Calculated properties

Q: What does HSE06 give for Rb2CaSe2O8 (space group R-3m) ((0001) in-plane biaxial strain of -2.25%)?
A: The calculated E_g is 6.07 eV.

Task: estimate the HSE06 result for MgScSi6 (space group P4/mmm) (in the unit cell of MgScGa6).
Answer: calculated E_g 0.00 eV

Q: What does HSE06@PBE give for Sr2NCl (space group R-3m) (in the unit cell of Ca2NCl)?
A: The calculated E_g is 2.58 eV.

Q: What does B1WC give for Mg2ZnCdO4 (space group C2/m)?
A: The calculated E_g is 3.28 eV.